{"formula": "AlB2P3", "sg": "P3m1", "case": "+1% [0001] uniaxial strain, lateral dimensions fixed", "xc": "PBE", "E(ε) − E(0) [meV/atom]": 1.362, "applied uniaxial stress (σ > 0 for tension) [GPa]": 3.059}